DFT results

rev-vdW-DF2//r²SCAN+rVV10 gives HfCl4 adsorbed on a full inhibitor layer of methanesulfonic acid (bound by MeSO3H → CH3SO3* + ½ H2; 6.1 per nm²), less one molecule per cell, on clean (110) facet of W (simulation cell cross-section 1.48 nm²) (remark: not checked against measurements) an E_ads of the molecule (negative = bound) of -1.08 eV.
r²SCAN+rVV10 gives tetraisopropoxohafnium adsorbed on methylated a-SiO2 representing SiOCH, with surface densities of 2.8 nm⁻² for Si-CH3 and 1.4 nm⁻² for OH (simulation cell cross-section 1.45 nm²) (remark: not checked against measurements; one patch of a glass that a learned potential made; the slab may have a lower form) an E_ads of the molecule (negative = bound) of -1.43 eV.
HSE06-D3(BJ)//r²SCAN+rVV10 predicts that bis(acetylacetonato)dioxomolybdenum adsorbed on OH- and NH-terminated β-Si3N4(0001) (6.0 OH/nm², 6.0 NH/nm²) (simulation cell cross-section 1.50 nm²) (remark: not checked against measurements; the slab has a lower form) has an E_ads of the molecule (negative = bound) of -1.47 eV.
optB88-vdW//r²SCAN+rVV10 predicts that tetraisopropoxohafnium adsorbed on a full inhibitor layer of (dimethylamino)trimethylsilane (bound by SiMe3(NMe2) → SiC5H14N* + ½ H2; 1.9 per nm²) on clean (0001) facet of Ru (simulation cell cross-section 1.57 nm²) (remark: not checked against measurements) has an E_ads of the molecule (negative = bound) of -0.77 eV.
optB88-vdW//r²SCAN+rVV10 gives H2 adsorbed on a full inhibitor layer of methanethiol (bound by MeSH → CH3S* + ½ H2; 7.8 per nm²) on clean (110) facet of Mo (simulation cell cross-section 1.54 nm²) (remark: r2SCAN+rVV10 missed its lab check on layers' densities and losses) an E_ads of the molecule (negative = bound) of -0.07 eV.